First-principles data

AgNaClBr [P3m1] by PBEsol → CBM effective mass 0.34 m0
WMoSe₄ [C2/m, No. 12] by PBE+D3(BJ) (remark: doubtful) → CBM effective mass 0.50 m0
CdSnO₂ [P4mm, No. 99] by r2SCAN+D3(BJ) → CBM effective mass 0.34 m0
YTaO₄ [P2₁, No. 4] by PBE → CBM effective mass 1.48 m0
MgZn4SeTe4 [Imm2], +2.4% uniaxial strain along [001] by PBE → CBM effective mass 0.10 m0
SbGa₃Al₂N₆ [Cm, No. 8] by PBE → CBM effective mass 0.90 m0
Hf₃SnO₈ [P4̄m2, No. 115], under 12 GPa by PBEsol → CBM effective mass 0.43 m0
GeSiO₄ [Fmmm, No. 69], under 8 GPa by LDA → CBM effective mass 0.58 m0
Y₃TaO₇ [C222₁, No. 20], uniaxial strain ∥ [010]: -1% by PBEsol → CBM effective mass 1.12 m0
In₂AlN₃ [P3̄m1, No. 164], uniaxial strain ∥ [112̄0]: -1.2% by PBE → CBM effective mass 0.14 m0
Pb₂ZrSnO₆ [Fm3̄m, No. 225] by PBE → CBM effective mass 0.29 m0
LuAl₃O₆ [R3, No. 146], uniaxial strain ∥ [11̄00]: -0.8% by r2SCAN → CBM effective mass 0.40 m0
Cd₅Mg₃S₇Se [R3m, No. 160] by PBE → CBM effective mass 0.18 m0
BaLaInO₄ [I4mm, No. 107] by PBE → CBM effective mass 0.68 m0
Pb2ScVO6 [Amm2] by r2SCAN → CBM effective mass 1.53 m0
GeO [Cmc2₁, No. 36] by rev-vdW-DF2 → CBM effective mass 0.39 m0